{"formula": "BaIn₂Sb₂", "sg": "P6₃/mmc", "xc": "r2SCAN+rVV10", "ε_2^inter(3 eV)": 22, "ε_2^inter(5 eV)": 7.4}
{"formula": "tetragonal Ru₂Si₃", "xc": "r²SCAN", "electron occupation of the 4d subshell per ruthenium atom": 7.6, "Ru 4d-band center vs. VBM (occupied states) [eV]": -3.19, "electron occupation of the 3p subshell per silicon atom": 2.5, "Si 3p-band center vs. VBM (occupied states) [eV]": -4.35}
{"formula": "Ti₁₂NiZn₃", "sg": "P4/mmm", "xc": "r²SCAN", "G [GPa]": 40.6, "E [GPa]": 109, "Poisson's ratio": 0.34, "ρ [g/cm^3]": 5.44, "bulk modulus of elasticity [GPa]": 110, "elastic anisotropy index Aᵁ": 0.31}
{"formula": "SrMg2Ni2", "sg": "I4/mmm", "xc": "r²SCAN", "ω_p [eV]": 4.38, "Fermi-surface rms average of v_F [×10⁵ m/s]": 5.31, "ρ_0λ product [×10⁻¹⁶ Ω m²]": 14.4, "plasma frequency along the direction where it is lowest [eV]": 3.83, "plasma frequency along the direction where it is highest [eV]": 5.31, "resistivity–mean free path product along the best axis [×10⁻¹⁶ Ω m²]": 9.25}